LAK on r2SCAN geometries gives an O atom (bonded to 1 In and 2 Zn; 3.83 Å from the defect) at interstitial H (charge +1; as a hydroxyl; nearest metals Zn at 2.4 Å, Ga at 2.6 Å, Ga at 2.6 Å, In at 3.1 Å and Zn at 3.2 Å) in amorphous InGaZnO4 of low density (5.53 g/cm³) (remark: such values missed their lab check; a learned potential made the glass) an electric quadrupole coupling constant C_Q of the O-17 nucleus of 4.11 MHz.